free-standing TiO₂(001) thin film (rutile, P42/mnm, 7 cation layers), without adsorbed species; PBEsol on r2SCAN+rVV10 geometries (remark: not checked against measurements); surface energy (mean of both faces) 1.55 J/m2; magnitude of the difference between its faces' vacuum levels 0.00 eV
bare AlN(10-10), band of the antisymmetric deformation of CH3 bonded to N (the higher in wavenumber of 2 such; 2 modes per cell) at the reacting site after the step SiMe3(NMe2) → SiMe3* + NMe2*, 0.9 nm² surface cell; PBEsol (remark: not checked against measurements; the product may have lower forms; rough, from few k-points); infrared intensity (per cell, summed over both in-plane directions) 5.5 km/mol
H-covered Ni(110) at a coverage of 5.9 H atoms/nm², starting from the clean surface, removal of one surface atom as Ni(g), 0.68 nm² supercell; r2SCAN+rVV10 (remark: not checked against measurements; an upper bound; its electronic state is in doubt); removal energy (at the easiest site found, with any ligands taken from the surface) 5.38 eV
clean tungsten (110) surface, reaction C6H6N* + H2 → aniline + H* at a full inhibitor layer of aniline (bound by aniline → C6H6N* + ½ H2; 2.0 per nm²), surface cell area 1.48 nm²; rev-vdW-DF2//r2SCAN+rVV10 (remark: r2SCAN+rVV10 missed its lab check on layers' densities and losses); reaction energy (from the separated reactants to the adsorbed products) -0.93 eV; reaction energy (from the separated reactants to the separated products) 1.87 eV; reaction energy (from the separated reactants to the separated products, with the surface annealed) 1.79 eV; desorption energy of the gaseous product 2.80 eV